Q: What does r²SCAN ΔSCF on r²SCAN+rVV10 geometries give for a V atom (in ClHO2V; bonded to 2 O and Cl, and to O of the surface) of the adsorbed product of the step O-VOCl2* + H2O → O-VOCl(OH)* + HCl (earlier: VOCl3 binds at O-H and loses Cl as HCl) on α-cristobalite SiO2(101) with 4.9 single silanols per nm² (coverage 0.61 per nm²) (remark: not checked against measurements; the product may have lower forms; less sure for a transition metal in a compound)?
A: The ΔE_IS(V 2p3/2) relative to V bonded to O and 3 Cl in gaseous VOCl3 is -0.40 eV.

Q: What does DFT (r2SCAN) give for diffusion of the Si self-interstitial along the coincidence interface of C54 TiSi2(001) with N-terminated wurtzite AlN(000-1) (surface unit cell ratio 4:9, rotation angle 0.1°, AlN strain 2.5% and 1.9%, axis convention a < b < c) (remark: this method missed its lab check; an idealized interface)?
A: The E_m along [110] is 1.63 eV, the migration energy barrier for the in-plane direction perpendicular to [110] is 1.63 eV, the migration barrier along the easiest direction, referenced to bulk is 1.57 eV and the migration barrier in the easiest direction minus the bulk's, plus the segregation energy is -1.37 eV.

Task: estimate the HSE06 on r²SCAN geometries result for an In atom (bonded to 5 O; 3.74 Å from the defect) at an O vacancy with one H 3.4 Å away (charge -1; as H on metal; the missing O was bonded to 3 In and 1 Ga; the metals nearest to the vacant site are In at 1.5 Å, In at 2.0 Å, Ga at 2.2 Å, In at 3.3 Å and Ga at 3.6 Å) in amorphous In-Ga-O with In:Ga = 1:1 (remark: such values missed their lab check, which had only other elements; a learned potential made the glass; metals trap two of the electrons, and in HSE06 such forms are almost never as stable as charge +1).
Answer: ¹¹⁵In C_Q 144 MHz

Task: estimate the RPBE on rescaled r²SCAN geometries result for a single H atom inserted into amorphous Ru70Ta30 (single cell, highest saddle of the easiest percolating path, neighbours Ru 1.68, Ta 1.93, Ta 1.94 Å, no ZPE) (remark: the same calculation in r2SCAN missed its lab check on diffusion barriers; for H in metallic glasses such barriers are mostly above the measured ones; a learned potential made the glass).
Answer: activation energy Q_p for permeation from gaseous H2 on a per-atom basis 0.53 eV and diffusion activation energy 0.48 eV

Task: estimate the hybrid DFT (HSE06) result for a Ge(Y)-Ca(Y) pair in bixbyite O3Y2 (charge +2, spin 1, on the Y site with 6 O at a mean 2.28 Å and the Y site with 6 O at a mean 2.28 Å, about C1 symmetry, nucleus: O with 4 Y at 2.21 to 2.37 Å, 6.49 Å from the atom with the most spin).
Answer: spin-up minus spin-down p occupation in the atom's PAW sphere 0.079 electrons

Task: estimate the PW6B95-D3(BJ)//ωB97X-D3(BJ) result for the gas-phase protolysis Al(CH3)2I + HI → Al(CH3)I2 + CH4 (remark: the same calculation in ωB97M-V missed its lab check on activation energies).
Answer: enthalpic barrier at 298 K from infinitely separated reactants along the singlet reaction path 6.8 kJ/mol

Q: What does hybrid DFT (HSE06) give for B on Si's site next to Si on Hf's site in HfSiO4 (space group I41/amd) (charge -2, spin 1/2, about Cs symmetry, nucleus: O with 1 Si at 1.63 Å and 2 Hf at 2.08 to 2.34 Å, 4.71 Å from the atom with the most spin)?
A: The spin-up minus spin-down p occupation in the atom's PAW sphere is 0.004 electrons.

Task: estimate the r²SCAN+rVV10 result for the etch step (*C)2(*CH)CH + H2O(g) → (*C)2CH(OH) + *CH2 (H2O breaking the C-C dimer bond) on diamond(100)(2×1) with a single H on every dimer atom (periodic slab with a lateral area of 1.01 nm²) (remark: its k-points omit Γ, so the gap may be too wide).
Answer: HOMO level of the slab before the etch step (E_vac = 0) -4.66 eV and vacuum-referenced lowest unoccupied eigenvalue of the slab prior to the step -0.30 eV

Q: What does PW6B95-D3(BJ)//ωB97X-D3(BJ) give for the pre-reaction complex of the gas-phase oxidative addition Co(CO)3 + HBr → CoHBr(CO)3 (S = 1/2) (remark: not checked against measurements)?
A: The H − H(separated reactants) at 298 K is -16.4 kJ/mol.

Task: estimate the rev-vdW-DF2//r²SCAN+rVV10 result for the SrO-terminated, hydroxylated and reconstructed tetragonal SrTiO3(001) surface with two-Sr-bridging OH and lattice OH, after uptake of 6.6 HF per nm² (lateral cell area of 1.21 nm²) (remark: a rebuilt layer, which a real surface needn't reach).
Answer: vacuum-level shift ΔE_vac from the unmodified surface, with the slab-interior potential as reference 1.31 eV

Q: What does rev-vdW-DF2 give for solid Fe(phen)2(CNS)2 (molecular crystal, space group Pbcn, 4 formula units per primitive cell)?
A: The density ρ is 1.593 g/cm3, the shortest lattice parameter is 9.877 Å, the second-smallest lattice parameter, median(a, b, c) is 13.231 Å and the largest lattice constant is 16.986 Å.

Q: What does DFT (r2SCAN) give for Cr at the Σ7 (321)[-111] symmetric tilt grain boundary in bcc Mo (substituting for Mo 3.6 Å from the boundary plane, one solute atom per 0.93 nm²) (remark: this method missed its lab check)?
A: The solute segregation energy, referenced to a substitutional site in bulk Mo (negative values favour segregation) is 0.04 eV.